Within r2SCAN+rVV10//rev-vdW-DF2, the reaction H2* → 2 H* on Ru(0001) precovered with 5.9 C2H5 per nm² (1.02 nm² cell) (remark: the same calculation in rev-vdW-DF2 missed its lab check on clean surfaces' barriers; no saddle, as the path falls straight to the products; the top lies below the separated reactants or products) is found to have an energy of the proposed path's top above the separately adsorbed products of 1.15 eV.